Computed values

orthorhombic Ga4SrSe7 (Pmn21, No. 31) was studied in r2SCAN+rVV10, where its heat of formation equals -1.0 eV per atom.
Within r2SCAN meta-GGA, orthorhombic NbTiLa2N5 (Cmc21, No. 36) is found to have a heat of formation of -1.5 eV per atom.
rhombohedral PbZnS2O8 (R-3, No. 148) was studied in r2SCAN meta-GGA, where its heat of formation equals -1.6 eV per atom.
Within r2SCAN meta-GGA, tetragonal Pd2ThSi2 (I4/mmm, No. 139) is found to have a heat of formation of -1.0 eV per atom.